Computed values

[mBEEF] GaCuY2 (Fm-3m, cubic), (110) surface, film 4.9 angstroms in thickness (remark: doubtful: it includes the strain energy of another functional's geometry): surface formation energy = 1.10 J/m^2
[r2SCAN+SOC] Zr3HfCN3 (P4mm, tetragonal) (remark: doubtful: it includes the strain energy of another functional's geometry): heat of formation = -1.74 eV/atom
[PBEsol] Y5AgIn4 (P4/mmm), Cd substituting for In (14-fold site), 1 in 16: electronic DOS in a window of about ±0.4 eV centered on the Fermi energy = 0.729 states/eV per atom
[HSE06] NbTaGe2Sb2 (P4mm): electronic DOS in a window of about ±0.4 eV centered on the Fermi energy = 0.192 states/eV per atom
[PBEsol] Mo2CoNi2Si4 (P-3m1): computed energy gap = 0.00 eV
[MACE-MPA-0 (machine-learned potential)] SnInY (P3m1, trigonal): mean atomic volume = 27.4 A^3/atom
[r2SCAN+SOC] ordered In0.4Al0.6Sb (I-4m2, tetragonal), (100) surface, film 4.5 angstroms in thickness (remark: doubtful: it includes the strain energy of another functional's geometry): surface formation energy = 0.47 J/m^2
[HSE06] In4Mg6Ca (P-6m2, hexagonal), point defect Zn_In (6-fold site), 1 out of 12: electronic DOS in a window of about ±0.4 eV centered on the Fermi energy = 0.296 states/eV per atom
[vdW-DF-cx] Pd3MoHf4 (P4/mmm, tetragonal), (110) surface, film 11.5 angstroms in thickness: electronic DOS in a window of about ±0.2 eV centered on the Fermi energy = 0.997 states/eV per atom
[r²SCAN] Pd6TeS5 (R32, rhombohedral) (remark: doubtful: the cell and its end members may not have kept one structure): ΔH_mix relative to PdTe (P63/mmc) and PdS (P63/mmc) = 30.13 meV per atom
[HSE06] GaAl4N5 (I4/m), (110) surface, 13.7 Å film: surface formation energy = 2.31 J/m^2
[r²SCAN] Sc4ZnMgSe8 (F-43m, cubic): electron effective mass = 0.32 m0
[HSE06+D3(BJ)] TaSn3SSe7 (Pm), sheet, 1 layer: computed energy gap = 0.00 eV
[r²SCAN] Mn3NaO6 (C2/m, monoclinic): mean atomic volume = 11.7 A^3/atom
[r2SCAN+SOC] Ag8Sb (I4/mmm), (110) surface, 12.3 Å film: work function = 4.24 eV
[r²SCAN] TaBaSe3 (P63/mmc, hexagonal), point defect K_Ba, 1 out of 6: substitution energy E_sub = 1.59 eV